Relaxed structures from a DFT study of O3 adsorbed on Ru(0001) precovered with 2.9 PF3 per nm²

They can include metastable forms and reference structures, such as a clean host or a free molecule. Learned potentials proposed many of the starting structures, and made any amorphous part.

A slab (F9O3P3Ru64), relaxed in rev-vdW-DF2 with the first 32 atoms held:
79
Lattice="10.8425 0 0 -5.4212 9.3898 0 0 0 27.5" pbc="T T F"
Ru 0 1.565 6
Ru 2.711 1.565 6
Ru 5.421 1.565 6
Ru 8.132 1.565 6
Ru -1.355 3.912 6
Ru 1.355 3.912 6
Ru 4.066 3.912 6
Ru 6.777 3.912 6
Ru -2.711 6.26 6
Ru 0 6.26 6
Ru 2.711 6.26 6
Ru 5.421 6.26 6
Ru -4.066 8.607 6
Ru -1.355 8.607 6
Ru 1.355 8.607 6
Ru 4.066 8.607 6
Ru 1.355 0.783 8.138
Ru 4.066 0.783 8.138
Ru 6.777 0.783 8.138
Ru 9.487 0.783 8.138
Ru 0 3.13 8.138
Ru 2.711 3.13 8.138
Ru 5.421 3.13 8.138
Ru 8.132 3.13 8.138
Ru -1.355 5.477 8.138
Ru 1.355 5.477 8.138
Ru 4.066 5.477 8.138
Ru 6.777 5.477 8.138
Ru -2.711 7.825 8.138
Ru 0 7.825 8.138
Ru 2.711 7.825 8.138
Ru 5.421 7.825 8.138
Ru 4.057 8.611 10.249
Ru 0.011 1.558 10.267
Ru 2.719 1.554 10.27
Ru 5.414 1.57 10.251
Ru 8.148 1.561 10.264
Ru -1.35 3.909 10.283
Ru 1.35 3.914 10.255
Ru 4.079 3.912 10.271
Ru 6.782 3.901 10.28
Ru -2.71 6.259 10.267
Ru 0.006 6.256 10.282
Ru 2.723 6.255 10.268
Ru 5.43 6.251 10.26
Ru -4.056 8.606 10.261
Ru -1.342 8.607 10.28
Ru 1.365 8.596 10.263
Ru 1.359 0.778 12.325
Ru 4.056 0.766 12.328
Ru 9.502 0.802 12.324
Ru -0.016 3.122 12.328
Ru 5.434 3.148 12.329
Ru 8.145 3.144 12.329
Ru -1.358 5.481 12.328
Ru 1.353 5.494 12.328
Ru 4.076 5.476 12.326
Ru 6.783 5.454 12.329
Ru -2.686 7.831 12.329
Ru -0.006 7.807 12.327
Ru 2.702 7.799 12.324
Ru 6.777 0.782 12.438
Ru 2.707 3.131 12.437
Ru 5.417 7.827 12.43
P 6.78 0.708 14.644
P 2.675 3.155 14.646
P 5.451 7.871 14.64
F 5.421 0.839 15.441
F 2.313 1.836 15.438
F 3.987 3.527 15.443
F 1.691 4.128 15.409
F -4.023 7.679 15.402
F 1.894 8.8 15.371
F 4.977 9.185 15.38
F 7.608 1.771 15.465
F 4.597 6.83 15.457
O 3.457 8.979 18.013
O 5.612 8.663 18.281
O 4.569 9.37 18.519

A slab (F9O3P3Ru64), relaxed in rev-vdW-DF2 with the first 32 atoms held:
79
Lattice="10.8425 0 0 -5.4212 9.3898 0 0 0 27.5" pbc="T T F"
Ru 0 1.565 6
Ru 2.711 1.565 6
Ru 5.421 1.565 6
Ru 8.132 1.565 6
Ru -1.355 3.912 6
Ru 1.355 3.912 6
Ru 4.066 3.912 6
Ru 6.777 3.912 6
Ru -2.711 6.26 6
Ru 0 6.26 6
Ru 2.711 6.26 6
Ru 5.421 6.26 6
Ru -4.066 8.607 6
Ru -1.355 8.607 6
Ru 1.355 8.607 6
Ru 4.066 8.607 6
Ru 1.355 0.783 8.138
Ru 4.066 0.783 8.138
Ru 6.777 0.783 8.138
Ru 9.487 0.783 8.138
Ru 0 3.13 8.138
Ru 2.711 3.13 8.138
Ru 5.421 3.13 8.138
Ru 8.132 3.13 8.138
Ru -1.355 5.477 8.138
Ru 1.355 5.477 8.138
Ru 4.066 5.477 8.138
Ru 6.777 5.477 8.138
Ru -2.711 7.825 8.138
Ru 0 7.825 8.138
Ru 2.711 7.825 8.138
Ru 5.421 7.825 8.138
Ru 1.343 3.906 10.248
Ru 4.06 8.618 10.243
Ru 0.012 1.557 10.271
Ru 2.714 1.551 10.274
Ru 5.409 1.557 10.258
Ru 8.142 1.561 10.268
Ru -1.35 3.895 10.264
Ru 4.074 3.915 10.262
Ru 6.787 3.904 10.268
Ru -2.7 6.259 10.257
Ru 0.001 6.254 10.276
Ru 2.719 6.257 10.262
Ru 5.425 6.257 10.27
Ru -4.067 8.609 10.264
Ru -1.344 8.613 10.262
Ru 1.365 8.605 10.263
Ru 1.353 0.79 12.326
Ru 4.071 0.802 12.326
Ru 9.497 0.798 12.319
Ru -0.021 3.111 12.317
Ru 8.132 3.143 12.318
Ru 5.419 3.153 12.314
Ru 6.76 5.449 12.318
Ru 4.106 5.454 12.321
Ru -2.641 7.855 12.344
Ru 6.778 0.841 12.449
Ru 2.695 3.146 12.418
Ru -1.405 5.461 12.384
Ru 1.386 5.527 12.373
Ru 2.644 7.795 12.358
Ru 5.402 7.832 12.408
Ru -0.02 7.802 12.512
O 1.419 7.008 13.747
O -1.492 7.523 14.043
O -1.518 6.05 14.245
P 2.637 3.18 14.628
P 5.504 7.798 14.622
P 6.846 0.993 14.656
F 6.421 6.726 15.331
F 8.229 0.813 15.403
F 3.255 1.971 15.438
F 6.419 2.349 15.355
F 1.252 3.248 15.383
F 3.362 4.346 15.411
F -4.818 9.071 15.403
F 5.991 0.023 15.549
F 4.201 7.543 15.47

A slab (F9O3P3Ru64), relaxed in rev-vdW-DF2 with the first 32 atoms held:
79
Lattice="10.8425 0 0 -5.4212 9.3898 0 0 0 27.5" pbc="T T F"
Ru 0 1.565 6
Ru 2.711 1.565 6
Ru 5.421 1.565 6
Ru 8.132 1.565 6
Ru -1.355 3.912 6
Ru 1.355 3.912 6
Ru 4.066 3.912 6
Ru 6.777 3.912 6
Ru -2.711 6.26 6
Ru 0 6.26 6
Ru 2.711 6.26 6
Ru 5.421 6.26 6
Ru -4.066 8.607 6
Ru -1.355 8.607 6
Ru 1.355 8.607 6
Ru 4.066 8.607 6
Ru 1.355 0.783 8.138
Ru 4.066 0.783 8.138
Ru 6.777 0.783 8.138
Ru 9.487 0.783 8.138
Ru 0 3.13 8.138
Ru 2.711 3.13 8.138
Ru 5.421 3.13 8.138
Ru 8.132 3.13 8.138
Ru -1.355 5.477 8.138
Ru 1.355 5.477 8.138
Ru 4.066 5.477 8.138
Ru 6.777 5.477 8.138
Ru -2.711 7.825 8.138
Ru 0 7.825 8.138
Ru 2.711 7.825 8.138
Ru 5.421 7.825 8.138
Ru 5.42 1.574 10.243
Ru 5.422 6.258 10.242
Ru 0.001 1.544 10.252
Ru 2.713 1.555 10.263
Ru 8.155 1.556 10.253
Ru -1.348 3.906 10.279
Ru 1.344 3.911 10.256
Ru 4.082 3.925 10.275
Ru 6.782 3.9 10.279
Ru -2.717 6.266 10.262
Ru 0.005 6.258 10.268
Ru 2.725 6.255 10.273
Ru -4.049 8.605 10.264
Ru -1.343 8.595 10.281
Ru 1.363 8.595 10.269
Ru 4.054 8.61 10.252
Ru 1.366 0.786 12.316
Ru 4.06 0.771 12.311
Ru 9.491 0.795 12.314
Ru 5.404 3.114 12.322
Ru 4.1 5.484 12.317
Ru -0.018 7.838 12.325
Ru 2.713 7.807 12.323
Ru -2.682 7.892 12.334
Ru 6.787 0.802 12.429
Ru 0.031 3.11 12.407
Ru 2.744 3.132 12.416
Ru 8.115 3.166 12.387
Ru 6.799 5.441 12.365
Ru 1.295 5.5 12.358
Ru 5.424 7.826 12.413
Ru -1.334 5.511 12.502
O 8.071 4.694 13.717
O 0.08 5.21 14.046
O 0.006 3.727 14.254
P 6.792 0.621 14.632
P 2.952 3.188 14.633
P 5.552 7.837 14.62
F 4.416 3.052 15.239
F -3.896 7.562 15.316
F 2.23 8.865 15.314
F 5.444 0.328 15.404
F 5.184 9.145 15.426
F 7.296 1.816 15.524
F 2.263 2.076 15.51
F 2.527 4.446 15.474
F 4.694 6.815 15.464

A slab (F9O3P3Ru64), relaxed in rev-vdW-DF2 with the first 32 atoms held:
79
Lattice="10.8425 0 0 -5.4212 9.3898 0 0 0 27.5" pbc="T T F"
Ru 0 1.565 6
Ru 2.711 1.565 6
Ru 5.421 1.565 6
Ru 8.132 1.565 6
Ru -1.355 3.912 6
Ru 1.355 3.912 6
Ru 4.066 3.912 6
Ru 6.777 3.912 6
Ru -2.711 6.26 6
Ru 0 6.26 6
Ru 2.711 6.26 6
Ru 5.421 6.26 6
Ru -4.066 8.607 6
Ru -1.355 8.607 6
Ru 1.355 8.607 6
Ru 4.066 8.607 6
Ru 1.355 0.783 8.138
Ru 4.066 0.783 8.138
Ru 6.777 0.783 8.138
Ru 9.487 0.783 8.138
Ru 0 3.13 8.138
Ru 2.711 3.13 8.138
Ru 5.421 3.13 8.138
Ru 8.132 3.13 8.138
Ru -1.355 5.477 8.138
Ru 1.355 5.477 8.138
Ru 4.066 5.477 8.138
Ru 6.777 5.477 8.138
Ru -2.711 7.825 8.138
Ru 0 7.825 8.138
Ru 2.711 7.825 8.138
Ru 5.421 7.825 8.138
Ru 4.059 8.612 10.249
Ru 0.01 1.557 10.268
Ru 2.717 1.553 10.271
Ru 5.414 1.568 10.251
Ru 8.146 1.563 10.263
Ru -1.349 3.909 10.283
Ru 1.351 3.917 10.254
Ru 4.08 3.911 10.271
Ru 6.784 3.902 10.279
Ru -2.71 6.26 10.266
Ru 0.006 6.257 10.283
Ru 2.722 6.255 10.267
Ru 5.427 6.252 10.261
Ru -4.055 8.604 10.261
Ru -1.343 8.608 10.28
Ru 1.367 8.595 10.264
Ru 1.362 0.775 12.326
Ru 4.055 0.763 12.328
Ru 9.504 0.803 12.324
Ru -0.015 3.125 12.329
Ru 5.429 3.148 12.327
Ru 8.146 3.144 12.327
Ru -1.36 5.478 12.328
Ru 1.354 5.495 12.329
Ru 4.073 5.477 12.325
Ru 6.783 5.452 12.328
Ru -2.686 7.832 12.329
Ru -0.004 7.805 12.329
Ru 2.7 7.803 12.325
Ru 6.778 0.783 12.437
Ru 2.708 3.132 12.431
Ru 5.418 7.827 12.435
P 6.806 0.848 14.643
P 2.694 3.143 14.642
P 5.451 7.782 14.643
F 8.189 0.766 15.407
F 3.182 1.865 15.425
F 6.236 2.113 15.397
F 1.339 3.367 15.419
F 3.56 4.223 15.404
F 6.397 6.761 15.392
F 4.128 7.452 15.443
F -4.976 9.077 15.448
F 0.623 9.132 15.472
O 5.037 3.332 17.942
O 2.904 3.697 18.309
O 4.127 4.015 18.533
